TiW$_{3}$ (space group No. 225), calcium dissolved at low concentration
functional: r²SCAN
enthalpy of solution of Ca: 3.59 eV
Ca dissolution enthalpy under solute-saturated conditions: 3.59 eV
Ca-induced volume change per dopant atom: 7.8 Å3

YZrN$_{2}$ (space group No. 166), calcium dissolved at low concentration
functional: r²SCAN
enthalpy of solution of Ca: -1.88 eV
Ca dissolution enthalpy under solute-saturated conditions: -0.11 eV
Ca-induced volume change per dopant atom: -0.2 Å3